Calculated properties

Formula	Symmetry	Theory	Result
Rb2Ac2ZrS6	C2/m	r²SCAN+rVV10	atomic volume 32.1 Å3/atom
CoZnAg₂F₆	P2₁/c, monoclinic	r²SCAN+U	elastic modulus c44 25.8 GPa; elastic modulus c55 24.8 GPa; elastic modulus c66 24.7 GPa; elastic modulus c15 0.0 GPa; elastic modulus c25 -1.0 GPa; elastic modulus c35 0.5 GPa
GaFe₃Nb₂	P6₃/mmc, hexagonal	DFT-r2SCAN	principal component of the electric field gradient at the niobium site -1.02 ×10²¹ V/m²; asymmetry parameter of the electric field gradient at Nb 0.00; absolute value of eQV_zz/h at the niobium nucleus 7.90 MHz; highest Nb NQR frequency 1.32 MHz; principal component of the electric field gradient at the iron site -4.45 ×10²¹ V/m²; asymmetry parameter of the electric field gradient at Fe 0.33
Zn₃PdSr	Cmcm, orthorhombic	DFT-r2SCAN	G-modulus 17.0 GPa; E 46.7 GPa; Poisson ratio 0.38; mass per unit volume 6.47 g/cm³; B 62.1 GPa; elastic anisotropy (universal index) 2.0